First-principles data

r2SCAN+rVV10 run on TaWS5 (Pc), no spin finished: formation energy = -0.86 eV per atom